First-principles data

amorphous InGaZnO4 (cooled at 3 K/ps), In atom (with a share of the trapped electrons; neighbours O at 2.13, 2.21, 2.24, 2.27 and 2.47 Å; nearest metal In at 2.84 Å; 5.51 Å from the defect) at an O vacancy holding one H (charge -1; as H on metal; the missing O was bonded to 1 In, 1 Ga and 2 Zn; nearest metals Zn at 1.6 Å, Zn at 1.9 Å, Ga at 2.2 Å, In at 2.6 Å and Ga at 3.0 Å) by r²SCAN (remark: a learned potential made the glass; metals trap two of the electrons, and in HSE06 such forms are almost never as stable as charge +1) -> increase in s-electron count within the atomic sphere relative to the same atom without the defect 0.06